AlGeTe3 (R-3) by r2SCAN+rVV10, without spin-orbit coupling, at 300 K -> electron DOS mass 1.12 m_0, hole DOS mass 2.90 m_0
Zn₄SeS₃ (R3m) by r2SCAN, without spin-orbit coupling, at 300 K -> electron DOS mass 0.18 m_0, hole DOS mass 2.08 m_0